Computed values

r2SCAN+rVV10 run on Mn₂Au(001) [I4/mmm]/HfZrO₄(001) [P-1] [baddeleyite (001)] interface finished: minimum distance across the interface d_min = 1.86 Å, interface dipole = -0.12 eV